Simulation summary

HISS predicts that the (100) surface of Rb₄IrO₄ (I4/m) (t_film = 16.3 Å) (remark: not the ground state) has a calculated band gap of 1.78 eV. hybrid DFT (HSE06) predicts that the (110) surface of AgCu₅ (P4/mmm) (t_film = 5.6 Å) has a calculated band gap of 0.00 eV.